Simulation summary

MEAM (force field) predicts that rhombohedral Co2Cu5 (R-3m) has a softest optical mode frequency at q = 0 (negative if unstable) of 48.74 1/cm.
r2SCAN+SOC gives yttrium substituting for platinum (Y(Pt)) in L12 TiPt3 (substituted fraction x = 1/24) a DOS near EF (about ±0.4 eV) of 0.641 states/eV per atom.